Computed values

Formula & Space group & System & Method & Remark & Result & observed \\
\hline
Al2Te5 & Cmc21 & - & BEEF-vdW & - & formation energy from the elements -0.32 eV/atom & - \\
Hg3MgS4 & P-43m & - & PET-OMAD-S (machine-learned potential) & - & longitudinal sound velocity v_l (polycrystalline) 3.511 km s⁻¹; polycrystalline transverse sound velocity 1.565 km s⁻¹; elastic-constant Debye temperature T_D 180.9 K & - \\
MgCN2 & Pnma & - & GGA-PBEsol & without LO-TO splitting & highest-frequency Γ mode without LO–TO splitting 2137 cm^-1 & - \\
KCl & P63/mmc & - & DFT-LDA & - & lowest ω_opt(Γ) (< 0 if imaginary) 59.85 cm^-1 & - \\
CaY2Ru & P4/mmm & - & GGA-PBEsol & - & formation energy from the elements -0.18 eV/atom & - \\
BNbO4 & I-4 & - & vdW-DF3-opt1 & - & lowest ω_opt(Γ) (< 0 if imaginary) 46.73 cm^-1 & - \\
TaW6 & R-3m & - & EAM (force field) & - & elastic tensor component C44 138.8 GPa; Poisson's ratio (Hill) 0.289; longitudinal sound velocity v_l (polycrystalline) 5.046 km s⁻¹; polycrystalline transverse sound velocity 2.747 km s⁻¹; elastic-constant Debye temperature T_D 361.3 K & - \\
HgSe & Pnma & - & DFT-LDA & - & computed electronic band gap 0.00 eV & HgSe (F-43m): band gap 0.0 eV (zero-gap material) \\
B20 NiSi & P213 & +1.2% uniaxial strain along [001] & GGA-PBEsol & - & N(E) within ~0.2 eV of E_F 0.332 states/eV per atom; strain energy 0.635 meV atom⁻¹; applied uniaxial stress (σ > 0 for tension) 1.209 GPa & - \\
Ba2SnS3 & C2/c & - & HSE06 hybrid DFT & - & electron band mass 0.70 mₑ & - \\
SrAl2S2Se2 & Cccm & - & r2SCAN meta-GGA & doubtful & electron band mass 0.66 mₑ & - \\
TiNbP2 & P-3m1 & - & GGA-PBEsol & - & formation energy from the elements -1.11 eV/atom & - \\